Computed values

When GaAl3As2Sb2 (11-20) (space group P3m1) (6.3-Å-thick slab) is calculated with r²SCAN, the theoretical minimum direct band gap is 0.888 eV.
We ran r²SCAN on KHI2 (100) (space group I4/mcm) (11.8-Å-thick slab) and found that its theoretical minimum direct band gap is 4.509 eV.
When Sc2In2GaN5 (space group C2/m) is calculated with r²SCAN, the theoretical minimum direct band gap is 1.996 eV.
When beta-NaGaO2 (010) (7.2-Å-thick slab) is calculated with HSE03, the theoretical minimum direct band gap is 3.805 eV.